Simulation summary

wurtzite GaN [P6$_3$mc, hexagonal], B atom occupying a Ga lattice site (B$_{\mathrm{Ga}}$), charge +1, spin 1/2, about C3v symmetry, nucleus: Ga with 4 N at 1.93 to 2.05 Å, 5.2 Å from the atom with the most spin, mean of 3 alike by HSE06 → quadrupole coupling eQVzz/h of ⁶⁹Ga 24.8 MHz, field-gradient asymmetry η 0.03, net spin on the atom (in its Voronoi cell) 0.001 electrons, net p spin on the atom (in its PAW sphere) 0.001 electrons, net d spin on the atom (in its PAW sphere) 0.001 electrons
monoclinic Ga$_2$O$_3$, H-vacancy pair (H$_{\mathrm{i}}$–Va$_{\mathrm{Ga}}$), charge -1, spin 1/2, on the Ga site with 4 O at a mean 1.84 Å, about Cs symmetry, nucleus: Ga with 4 O at 1.82 to 1.86 Å, 4.27 Å from the atom with the most spin by r2SCAN on HSE06 geometries → quadrupole coupling eQVzz/h of ⁶⁹Ga 15.3 MHz, net spin on the atom (in its Voronoi cell) 0.000 electrons